compound, symmetry, theory, result
Cu6WSiS8, P63mc, r2SCAN meta-GGA, Si–S nearest-neighbor distance 2.14 angstrom; W–S nearest-neighbor distance 2.25 angstrom; Cu–S nearest-neighbor distance 2.29 angstrom
orthorhombic ScHf₂Al₃, "Imma, #74", r2SCAN meta-GGA, magnetic polarization J 0.060 T; spin polarisation at the Fermi level 12 %